Q: What does r2SCAN meta-GGA give for tetragonal Ni$_{3}$Pt (space group I4/mmm, no. 139)?
A: The second-order elastic constant C$_{11}$ is 307 GPa, the second-order elastic constant C$_{12}$ is 187 GPa, the second-order elastic constant C$_{13}$ is 178 GPa, the second-order elastic constant C$_{33}$ is 310 GPa, the second-order elastic constant C$_{44}$ is 126 GPa and the second-order elastic constant C$_{66}$ is 108 GPa.

Task: estimate the r2SCAN meta-GGA result for monoclinic Ag$_{5}$Cu$_{2}$F$_{12}$ (space group C2/m, no. 12).
Answer: second-order elastic constant C$_{11}$ 114 GPa, second-order elastic constant C$_{12}$ 72.4 GPa, second-order elastic constant C$_{13}$ 56.2 GPa, second-order elastic constant C$_{22}$ 118 GPa, second-order elastic constant C$_{23}$ 50.3 GPa and second-order elastic constant C$_{33}$ 65.9 GPa

Task: estimate the r2SCAN+rVV10 result for C12H20Si2 (space group C2221).
Answer: second-order elastic constant C$_{44}$ 3.6 GPa, second-order elastic constant C$_{55}$ 3.6 GPa and second-order elastic constant C$_{66}$ 1.3 GPa

Task: estimate the r2SCAN+rVV10 result for monoclinic KGaSe$_{2}$ (space group C2/c, no. 15).
Answer: second-order elastic constant C$_{46}$ 0.1 GPa

Task: estimate the r2SCAN meta-GGA result for orthorhombic YNiIn$_{2}$ (space group Cmcm, no. 63).
Answer: second-order elastic constant C$_{44}$ 55.8 GPa, second-order elastic constant C$_{55}$ 81.9 GPa and second-order elastic constant C$_{66}$ 38.9 GPa

Q: What does r2SCAN meta-GGA give for hexagonal Sc$_{4}$AlC$_{2}$Bi (space group P$\bar{6}$m2, no. 187)?
A: The second-order elastic constant C$_{11}$ is 193 GPa, the second-order elastic constant C$_{12}$ is 63.3 GPa, the second-order elastic constant C$_{13}$ is 40.4 GPa, the second-order elastic constant C$_{33}$ is 183 GPa and the second-order elastic constant C$_{44}$ is 50.7 GPa.

Q: What does r2SCAN meta-GGA give for tetragonal SrZn$_{2}$GaSn (space group I4mm, no. 107)?
A: The second-order elastic constant C$_{11}$ is 104 GPa, the second-order elastic constant C$_{12}$ is 27.6 GPa, the second-order elastic constant C$_{13}$ is 33.3 GPa, the second-order elastic constant C$_{33}$ is 108 GPa, the second-order elastic constant C$_{44}$ is 29.8 GPa and the second-order elastic constant C$_{66}$ is 29.7 GPa.

Q: What does r2SCAN meta-GGA give for triclinic Ti$_{13}$S$_{24}$ (space group P$\bar{1}$, no. 2)?
A: The second-order elastic constant C$_{11}$ is 89.1 GPa, the second-order elastic constant C$_{12}$ is 30.3 GPa, the second-order elastic constant C$_{13}$ is 28.9 GPa, the second-order elastic constant C$_{22}$ is 99.9 GPa, the second-order elastic constant C$_{23}$ is 29.3 GPa and the second-order elastic constant C$_{33}$ is 108 GPa.